{"formula": "TaNbW", "sg": "I4mm", "xc": "r2SCAN", "width of the hyperbolic range of photon energy [eV]": 0.00, "chroma C*": 2, "lightness L*": 78, "redness a*": 1, "yellowness b*": 1, "least plasma energy over polarisations [eV]": 6.01}
{"formula": "orthorhombic Nb₃B₄", "sg": "Immm", "xc": "r2SCAN", "width of the hyperbolic range of photon energy [eV]": 0.00, "lightness L*": 76, "least plasma energy over polarisations [eV]": 5.47, "plasmonic quality −ε1/ε2 at 633 nm": 0.00}
{"formula": "BaGe2", "sg": "P-3m1", "xc": "r2SCAN", "width of the hyperbolic range of photon energy [eV]": 0.00, "chroma C*": 4, "lightness L*": 73, "redness a*": 2, "yellowness b*": -3, "least plasma energy over polarisations [eV]": 1.04}
{"formula": "C14 YMg₂", "xc": "r2SCAN", "width of the hyperbolic range of photon energy [eV]": 0.00, "chroma C*": 7, "lightness L*": 74, "redness a*": 3, "yellowness b*": -6, "least plasma energy over polarisations [eV]": 3.05}